First-principles data

Formula	System	Functional	Computed band gap [eV]	measured
clausthalite (PbSe)	(110) surface plane, slab thickness = 4.4 Å	HSE06@PBE	2.09	bulk PbSe (halite, Fm-3m): band gap = 0.27 eV
TiS	(112̄0)-oriented film, approximately 11 Å thick, with O on the outermost S sites	PW91	0.00	-